Computed values

* Cr5B3 (I4/mcm), (101) face, half a plane of B termination above Cr, B and Cr: r²SCAN surface energy γ 3.79 J/m^2
* BaAu3Ge (P4/nmm), (001) face, half a plane of Ba termination above Au: r²SCAN surface energy γ 0.79 J/m^2
* GeO2 (Pna21), (010) face, O termination above Ge, O and O: r²SCAN surface energy γ 1.60 J/m^2
* C14H16Ag2F6N6O8S2 (C2/m), (20-1) face, F termination above C, 2 F, 2 O, S, 2 H, OH, O, H, 2 H, CH2 and 3 C: r2SCAN+rVV10 surface energy γ 0.17 J/m^2
* La2O2(O2) (C2/m), (201) face, O termination above La: r²SCAN surface energy γ 0.83 J/m^2
* CeErS3 (P21/m), (100) face, S termination above Er (out of ErS), S (out of ErS) and CeS: r²SCAN surface energy γ 0.73 J/m^2
* wurtzite AlP, (10-10) face, AlP termination above AlP: r²SCAN surface energy γ 0.92 J/m^2
* V5Si3 (I4/mcm), (110) surface, ending in half a plane of Si over 2 V: r²SCAN surface energy γ 2.78 J/m^2
* Ga2GeTe (I-42d), (101) face, half a plane of Ga termination above Te: r2SCAN+rVV10 surface energy γ 0.82 J/m^2
* L10-ordered MnGa, (100) face, half a plane of Mn termination above Ga: r²SCAN surface energy γ 1.51 J/m^2
* Ba2FeO4 (P21/c), (010) face, BaO termination above BaO: r2SCAN+U surface energy γ 0.70 J/m^2
* Nb5Cu4Si4 (I4/m), (100) face, half a plane of Si termination above Nb: r²SCAN surface energy γ 2.32 J/m^2
* gamma''-NbNi3, (101) face, half a plane of Ni termination above Ni and Nb: r²SCAN surface energy γ 2.93 J/m^2
* Zr5GeSb3 (P63/mcm), (10-10) surface, ending in Sb over Zr: r²SCAN surface energy γ 1.19 J/m^2
* Er6CoBr10 (P-1), (011) face, Br termination above Br (out of ErBr), Br, Er (out of ErBr), Er and ErBr: r2SCAN+rVV10 surface energy γ 0.25 J/m^2
* In3SbS6 (P21/m), (101) face, half a plane of Sb termination above 3 S: r2SCAN+rVV10 surface energy γ 0.28 J/m^2
* ZrNi2Si2 (I4/mmm), (001) face, half a plane of Zr termination above Si: r²SCAN surface energy γ 2.32 J/m^2
* monoclinic CsSnCl3 (P21/c), (011) surface, ending in Cl over Sn, Cl and Sn: r2SCAN+rVV10 surface energy γ 0.23 J/m^2
* VNi4P16 (C2/c), (001) face, half a plane of V termination above P: r²SCAN surface energy γ 1.08 J/m^2
* CdBeO2 (I-42d), (110) surface, ending in O over CdBe: r²SCAN surface energy γ 1.08 J/m^2
* Ti(CO3)2 (P21/c), (011) face, O (out of CO) termination above C (out of CO) and O: r²SCAN surface energy γ 0.58 J/m^2
* SnO (Cmce), (110) face, O termination above Sn, pattern: 1 of 2 that end so: r2SCAN+rVV10 surface energy γ 0.30 J/m^2
* Fe2Co3Ge (P-3m1), (01-12) face, Fe2Co3Ge termination above Fe2Co3Ge: r²SCAN surface energy γ 2.19 J/m^2
* CaZnO2 (Pna21), (010) face, O termination above CaZn, O and CaZnO: r²SCAN surface energy γ 0.98 J/m^2
* tetragonal Ba2CoSi2O7, (101) face, O (out of SiO3) termination above Ba, SiO2 (out of SiO3) and Co: r2SCAN+U surface energy γ 0.89 J/m^2
* RbAuO (I4/mmm), (001) face, RbAuO termination above RbAuO: r²SCAN surface energy γ 0.28 J/m^2
* SrMgSi (Pnma), (001) face, Sr termination above Si: r²SCAN surface energy γ 0.80 J/m^2
* MgPtNbO6 (P42nm), (100) face, 3 O termination above MgPtNb: r²SCAN surface energy γ 1.28 J/m^2
* Y2MnS4 (Cmc21), (130) face, S termination above Y and S: r²SCAN surface energy γ 0.61 J/m^2
* LaRhGe3 (I4mm), (100) face, LaRhGe3 termination above LaRhGe3: r²SCAN surface energy γ 1.03 J/m^2
* TbPS4 (I41/acd), (101) face, 3 S termination above Tb2S2: r²SCAN surface energy γ 0.27 J/m^2
* Sr3Se2S (Immm), (001) surface, ending in Se over Sr: r2SCAN+rVV10 surface energy γ 0.91 J/m^2